According to r²SCAN+rVV10, the reaction SiH3Cl(g) → SiH2Cl* + H* (dissociative adsorption; SiH2Cl goes to the Ge rest atom and H to the Ge adatom) at an adatom and the nearest rest atom (bare Ge and bare Ge) on clean Ge(111)-2×2 with adatoms (1.66 nm² cell) has an interatomic distance of the newly created Si-Ge bond in the reaction product of 2.38 Å and an interatomic distance of the newly created H-Ge bond in the reaction product of 1.60 Å.